DFT results

cubic GaNaS₅Zn₃ (space group P2₁3)
functional: r²SCAN+rVV10
density: 3.79 g/cm³
energy above competing phases: 50 meV/atom
cohesive energy: 3.45 eV/atom

monoclinic AlAs₂GaSe₄Zn₄ (space group P2), carriers: holes
functional: HSE
hole mass in HSE06 without spin-orbit coupling, in the lightest direction: 0.50 mₑ
hole mass in HSE06 without spin-orbit coupling, in the heaviest direction: 0.80 mₑ
assured density-of-states mass of the holes in HSE06 without spin-orbit coupling: 1.01 mₑ
complexity factor of the holes in HSE06 without spin-orbit coupling: 2.2
assured complexity factor of the holes in HSE06 without spin-orbit coupling: 2.2
least vertical distance from the holes' band to the next, near its edge, in HSE06 without spin-orbit coupling: 0.01 eV